Computed values

We ran the study of adsorption in HSE06+D4 (starting from r²SCAN's structures) on mullite-type Bi<sub>2</sub>Al<sub>4</sub>O<sub>9</sub> (001) and found that its adsorption energy ΔE_H calculated with HSE06+D4 is 0.27 eV. When a neutral Ga-site vacancy in ZrAuGa (P6<sub>3</sub>mc) is calculated with r²SCAN, the vacancy-induced change in total magnetic moment is 0.00 Bohr magnetons. We ran r²SCAN on ZrTiN2 (P63/mmc) and found that its calculated band-gap energy is 0.00 eV. When GeTa<sub>13</sub>Mo<sub>7</sub>Se<sub>39</sub> (Pm) is calculated with r²SCAN, the magnetic moment per atom is 0.00 μ_B/atom.